Substitutional N on the C site in In2Y6C (No. 225) (1 out of 4) was studied in MS1 (remark: doubtful: it includes the strain energy of another functional's geometry), where its substitution energy equals -1.89 eV.
The (11-20) face of Hg2Ca (No. 191) (9.8-Å-thick slab) was studied in hybrid DFT (HSE06) (remark: doubtful: it includes the strain energy of another functional's geometry), where its E_surf equals 0.75 J/m².